Simulation summary

Compound; Space group; Case; Theory; ⟨d(N–W)⟩ over 2 W neighbors of the defect N [Å]
2H-WS2; P63/mmc; N on S's site next to Ta on W's site, 2H polytype, at the measured lattice, charge 0, Cs symmetry; HSE06 hybrid DFT; 1.983